Calculations on hexagonal AlAu2Ca (space group P6_3/mmc, hexagonal) with r²SCAN yield a density of electronic states g(E) within roughly 0.4 eV on either side of the Fermi level of 0.358 states/eV per atom. Calculations on a Si-for-Al substitution in purple plague (Al2Au) (space group Fm-3m, cubic) (1 out of 16) with TM yield a density of electronic states g(E) within roughly 0.4 eV on either side of the Fermi level of 0.276 states/eV per atom.